Simulation summary

| Formula | Space group | Case | Method | Remark | Result |
|---|---|---|---|---|---|
| Hf1 Te4 W1 | P3m1 | at a pressure of 2 GPa | LDA | - | density of states N(E) averaged over approximately E<sub>F</sub> ± 0.2 eV 0.342 states/eV per atom |
| fcc Ir | Fm-3m | - | revTPSS | - | density of states N(E) averaged over approximately E<sub>F</sub> ± 0.2 eV 0.888 states/eV per atom; mean Fermi speed 8.047 10⁵ m/s |
| orthorhombic WB | - | uniaxial strain ∥ [001]: -1.5% | PBE | - | density of states N(E) averaged over approximately E<sub>F</sub> ± 0.2 eV 0.421 states/eV per atom; mean Fermi speed 6.517 10⁵ m/s; strain energy E<sub>s</sub> 2.920 meV/atom; uniaxial stress (tension positive) -5.902 GPa |
| C2 Hg1 Ti2 | P4mm | uniaxially strained by +1.5% along [110], zero transverse strain | PBE | - | density of states N(E) averaged over approximately E<sub>F</sub> ± 0.2 eV 0.305 states/eV per atom; strain energy E<sub>s</sub> 2.803 meV/atom; uniaxial stress (tension positive) 3.492 GPa |
| C5 Nb1 Si4 | P3m1 | - | SCAN | - | density of states N(E) averaged over approximately E<sub>F</sub> ± 0.2 eV 0.221 states/eV per atom |
| Ge2Si3C3Sn2 | R3m | +0.8% biaxial strain in the (0001) plane | PBE | - | density of states N(E) averaged over approximately E<sub>F</sub> ± 0.2 eV 0.109 states/eV per atom; strain energy E<sub>s</sub> 1.502 meV/atom; average in-plane stress (tensile positive) 1.760 GPa |
| Al1 Ga2 N2 Sb1 | Imm2 | - | PBE | - | density of states N(E) averaged over approximately E<sub>F</sub> ± 0.2 eV 0.197 states/eV per atom |
| Hg | P6/mmm | uniaxial strain ∥ [0001]: -1.6% | r2SCAN+D3(BJ) | doubtful | density of states N(E) averaged over approximately E<sub>F</sub> ± 0.2 eV 0.147 states/eV per atom |